Calculated properties

MnFeTa2O8 [No. 8] by LAK → max. atomic spin moment ms 4.128 Bohr magnetons
Ta5MoC6 [C2/m], (100) surface, 14.1 Å film by r²SCAN → N(E) within ~0.2 eV of EF 0.306 states/eV per atom
HfSn3S8 [C2/m], sheet, 1 layer by PBE (remark: doubtful: it includes the strain energy of another functional's geometry) → ΔHf -0.60 eV/atom
MgCdZn2Te4 [Cm], (010) surface, 4.4 Å film by MACE-MPA-0 (machine-learned potential) → surface energy γ 0.18 J m⁻²
SiO2 [P1] by PBEsol → static dielectric constant κ 3.5 [experimental value: SiO2 (amorphous, vitreous silica): static permittivity 4]
ordered Mg0.75Zn0.25O [No. 156], (11-20) surface, thickness t = 6.6 Å by MACE-MPA-0 (machine-learned potential) → surface energy γ 1.24 J m⁻²
Sc2InN3 [P-3m1], Sn substituting for In, 1 in 8 by AM05 (remark: doubtful: it includes the strain energy of another functional's geometry) → substitutional energy 0.08 eV
ordered TiSi0.5Ge0.5 [No. 51] by rev-vdW-DF2 (remark: doubtful: it includes the strain energy of another functional's geometry) → ΔHf -0.43 eV/atom
NaAlSi, (100) thin film, ≈8-Å-thick layer by r²SCAN → EA 3.19 eV
zinc blende cadmium selenide by PBE → calculated bandgap 0.60 eV [experimental value: band gap 1.7 eV (sphalerite, 300 K, direct)]
Cd4TeSe3 [P-43m] by revPBE+D3(BJ) → GH 10.69 GPa, VRH-averaged elastic modulus E 29.92 GPa, energy of mixing ΔE_mix (reference states: CdTe and CdSe, both in space group F-43m) 8.458 meV/atom, Voigt-Reuss-Hill Poisson ratio ν_VRH 0.399, longitudinal sound velocity vl (polycrystalline) 3.349 km/s, transverse wave speed cT in a polycrystalline solid 1.372 km/s
Li2ZrMoO6 [No. 148], (11-20) surface, thickness t = 7.6 Å by LDA → surface energy γ 1.34 J m⁻²
PtNi6 [No. 12], (100) surface, thickness t = 14.9 Å by LDA → average nearest-neighbour interatomic distance 2.405 angstrom, separation of the film's two opposite outermost atomic planes 14.09 angstrom, shortest interatomic contact 2.366 angstrom
Hf2TiN3 [No. 164], (10-10) surface, thickness t = 10.9 Å by PBE → average nearest-neighbour interatomic distance 2.112 angstrom, separation of the film's two opposite outermost atomic planes 9.752 angstrom, shortest interatomic contact 1.923 angstrom
InGa3Al2N6 [No. 156] by PBE0@PBE → calculated max. energy gap near EF 2.877 eV, calculated energy gap between occupied and unoccupied states 2.877 eV
ordered Sn0.5Ge0.5Se0.5Te0.5 [No. 160], (11-20) surface, thickness t = 8.4 Å by r²SCAN+rVV10 → calculated minimum direct band gap 1.107 eV
NiH (nickel hydride) [No. 225] by PBE → N(E) within ~0.2 eV of EF 0.419 states/eV per atom, average band velocity magnitude at EF 4.091 10⁵ m/s
beta-iron monoboride, (010) surface, thickness t = 8.8 Å by CHGNet 0.3.0 (machine-learned potential) → surface energy γ 1.66 J m⁻²
ordered Ge0.5Si2.5N4 [No. 6], neutral Si vacancy (site 3 of 5), cell size N_atoms = 28 by LDA (remark: doubtful: the moment doesn't fit the electron count, so bands are partly filled on this k-mesh) → total magnetization of the cell 3.854 Bohr magnetons, max. atomic spin moment ms 0.930 Bohr magnetons
W3GeSi5 [No. 8], (010) surface, thickness t = 6.8 Å by PBEsol → calculated bandgap 0.00 eV
α-bismuth trioxide by PBE+D4 → calculated bandgap 2.16 eV [experimental value: band gap 2.9 eV]
Ti2ZrNbGe2Si6 [C222] by PBE (remark: doubtful: it includes the strain energy of another functional's geometry) → ΔHf -0.49 eV/atom
WMoS4 [Pm], sheet, 2 layers by HSE06@PBE (remark: doubtful) → ionisation energy 5.55 eV
Sr2HfSiO6 [No. 225], (110) surface, thickness t = 5.5 Å by PBEsol → surface energy γ 2.27 J m⁻²
WTe2 (tungsten telluride), two-dimensional (2D) nanosheet by optB86b-vdW → ionisation energy 4.87 eV
Ba2YInTe5 [No. 4], substitutional Se impurity at the Te site (next to 2 Y), 1 in every 20 substituted by r²SCAN → unit cell dimension a 4.547 angstrom, b 14.28 angstrom, unit cell dimension c 10.47 angstrom, ⟨d⟩ from the doped site to its 2 NNs 2.862 angstrom, atomic volume change ΔΩ/Ω0 -0.977 %
ordered Ge0.75Si0.25O2 [No. 5], substitutional In impurity at the Ge site (site 2 of 2), 1 in every 6 substituted by r²SCAN (remark: doubtful) → calculated max. energy gap near EF 3.950 eV, calculated energy gap between occupied and unoccupied states 0.000 eV
Pb2CGe [R3m], (11-20) surface, 8.2 Å film by PBE (remark: doubtful: the cells may differ in a second way, such as a distortion that only some of them made, so their differences needn't come from the stated change) → vacuum work function 3.78 eV
ordered Ta0.5Nb0.5S0.25Se1.75 [No. 8], two-dimensional (2D) nanosheet, 1-layer by PBE+D3(BJ) → average nearest-neighbour interatomic distance 2.551 angstrom, out-of-plane distance between the outermost atoms 3.380 angstrom, unit cell dimension a 6.851 angstrom, b 11.87 angstrom
ordered Sc2.5In0.5YN4 [No. 6] by PBEsol → V/N 12.1 A^3/atom
Cu3Al [No. 59] by PBEsol → V/N 12.0 A^3/atom
Sb2S3 (antimony(III) sulfide) [No. 62], two-dimensional (2D) nanosheet, 1-layer by PBE+D3 → electron effective mass m* 0.21 m_0